Simulation summary

PBE+U gives AgNiTi₂F₁₁ in C2/m, #12 a largest single-site spin moment (m_max) of 1.860 μB.
MACE-MPA-0 (machine-learned potential) gives ordered Mg₀.₂₅Zn₀.₇₅O in Cm, #8 ((100) in-plane biaxial strain of +2.4%) a minimum optical phonon frequency ω_min at the Γ point (imaginary modes negative) of 99.23 cm⁻¹.
PET-OMAD-S (machine-learned potential) gives SbB5P6 in Amm2 (remark: doubtful: it includes the strain energy of another functional's geometry) an enthalpy of formation of 0.42 eV atom⁻¹.
LDA predicts that Cu₂PbGeO₄ in P-3m1, #164 (at a pressure of 4 GPa) has an a-axis lattice constant of 3.259 Å, a c of 11.63 Å, a density of 7.305 g/cc, a nearest-neighbor distance averaged over all atoms of 1.869 Å and a mean bond length between the Cu site and its 2 nearest neighbours of 1.762 Å.